Calculated properties

At the harmonic transition-state theory on r2SCAN+rVV10//rev-vdW-DF2 level, the reaction H2* → 2 H* on Ru(0001) precovered with 6.9 Cl per nm² (1.02 nm² cell) (remark: the same calculation in rev-vdW-DF2 missed its lab check on clean surfaces' barriers) shows a log10(k_f/s⁻¹) at 200 °C of 11.2, a log10(k_f/s⁻¹) at 300 °C of 10.9, a log10(k_f/s⁻¹) at 400 °C of 10.7 and a log10 of the backward rate constant in site⁻¹ s⁻¹ at 300 °C and unit coverages of 8.3. At the DD-r2SCAN level, a substitutional lanthanum impurity at the calcium site (La_Ca) in cubic CaF2 (spin state with total moment 0 μB for defect charge -1 and 1 μB for defect charge -2) shows a generalized coordinate change ΔQ, charge states -1/-2 of 1.59 amu^½ Å and a max. atomic displacement, -1/-2 of 0.09 Å. According to DFT (r2SCAN), a Zn atom (bonded to 4 O; 3.78 Å from the defect) at interstitial H (charge +1; as a hydroxyl; nearest metals Zn at 2.4 Å, Zn at 2.5 Å, Zn at 2.5 Å, In at 2.8 Å and Zn at 2.9 Å) in amorphous ternary oxide containing indium and zinc in a mole ratio of 2 to 1 (remark: not checked against measurements; a learned potential made the glass; without the cell's charged background, about 0.2 eV higher per unit of positive charge; with the core hole its sign may differ) has an initial-state ΔBE(Zn 1s) vs. the Zn mean in the defect-free film of 0.22 eV and an initial-state ΔBE(Zn 1s) vs. the same atom without the defect of 0.06 eV. According to DD-RSH-CAM, Pd on Ti's site in rhombohedral BaTiO3 in R3m (remark: less sure for a partly filled d or f shell) has a (2−/0) charge transition level above the VBM of 2.02 eV and a (2−/0) charge transition level below the CBM of 3.17 eV. At the ωB97M-V//r2SCAN+rVV10 level, the reaction CH3* + H* → CH4(g) (recombinative desorption) at two bonded surface atoms (Ga-CH3 and N-H) on otherwise clean GaN(10-10), with one Sc atom in the nearest like top site that isn't bonded to the site (1.32 nm² cell) (remark: not checked against measurements) shows a reaction energy with products at infinite separation of 1.78 eV, a ΔE(ads. products), pre-desorption reaction energy of 1.27 eV and an E_des of the gaseous product of 0.51 eV. At the r2SCAN+rVV10 level, TiBr4 adsorbed on Si(111), with one H on each top Si atom (coverage 0.87 per nm², intact) shows a Q_Bader(adsorbate), net of 0.00 e and a vacuum level shift upon adsorption of -0.03 eV. At the ωB97M-V/SMD//B3LYP-D4 level, the aqueous oxidation of the Si(OH)2-Si back bond at an edge site of an H-capped Si10 cluster modelling silicon (100), by H2O2 with F⁻ (nonconcerted oxidation, 3 additional explicit H₂O, 1 M preformed etchant complex) (remark: this method missed its lab check) shows a relative Gibbs energy of the pre-reactive complex (25 °C, separated reactants as zero) of -2.5 kJ mol⁻¹, a first transition-state free energy referenced to the reactants at infinite separation (silicon–fluorine bond formation, 25 °C) of 33.1 kJ mol⁻¹, a Gibbs free energy of the first intermediate (adduct) relative to the separated reactants at 25 °C of 11.7 kJ mol⁻¹, a ΔG(separated reactants → TS2) for Si–Si bond cleavage at 25 °C of 17.2 kJ mol⁻¹, a free energy of intermediate 2, with the bond cleaved and a new group on the centre, relative to the isolated reactants at 25 °C of 3.7 kJ mol⁻¹ and a Gibbs energy of the third transition state relative to the separated reactants (Si-O forms, O-O breaks and 2 H transfers, 25 °C) of 58.5 kJ/mol. According to HSE06 on r2SCAN geometries, an O atom (bonded to 1 In and 2 Ga; to 1 In, 2 Ga and 1 Zn without the defect; 2.68 Å from the defect) at an O vacancy (charge 0; the missing O was bonded to 2 In, 1 Ga and 1 Zn; nearest metals Zn at 1.7 Å, In at 2.1 Å, In at 2.1 Å, Ga at 2.5 Å and In at 3.3 Å) in amorphous In-Ga-Zn oxide (In:Ga:Zn = 1:2:1) (remark: such values missed their lab check; a learned potential made the glass) has a ¹⁷O quadrupolar coupling constant C_Q of 4.00 MHz. According to r2SCAN ΔSCF, an aluminum–phosphorus defect pair (Al_Si–P_Si) in zircon-type ZrSiO4 (charge 0, atom: O with 1 P at 1.54 Å and 2 Zr at 2.22 to 2.37 Å, 1.5 Å from the defect) (remark: such values missed their lab check) has an O 1s core-level binding energy shift from the defect-free crystal of 1.11 eV, an initial-state contribution to the O 1s core-level shift relative to the perfect crystal of 0.92 eV and a screening contribution to the O 1s binding-energy shift with respect to the pristine crystal of 0.19 eV. According to DFT (r2SCAN), Ge_Ta substitutional defect in amorphous Ir45Ta55 (mean across local environments, one per site) (remark: not checked against measurements; a learned potential made the glass; only 2 sites gave a value) has a formation energy of the substitutional atom, bulk Ge and Ta references of 0.03 eV. At the RPBE//rev-vdW-DF2 level, the bond scission of adsorbed CH2C(CH2)N that gives CH2CN* and CH2* on the Al-terminated (100) surface of NiAl shows an E_a from the adsorbed reactant of 2.45 eV. According to DFT (r2SCAN), an O atom (bonded to 2 In and 2 Zn; 2.67 Å from the defect) at interstitial H (charge -1; as H on metal; nearest metals Zn at 1.7 Å, In at 2.0 Å, Zn at 2.7 Å, In at 2.8 Å and Zn at 2.9 Å) in amorphous In-Zn oxide (In:Zn = 1:2) (remark: not checked against measurements; a learned potential made the glass; usually not the lowest form at this charge; includes a lasting rearrangement of the glass; without the cell's charged background, about 0.2 eV higher per unit of positive charge; with the core hole its sign may differ) has an initial-state ΔBE(O 1s) vs. the O mean in the defect-free film of -0.41 eV and an initial-state ΔBE(O 1s) vs. the same atom without the defect of -0.39 eV.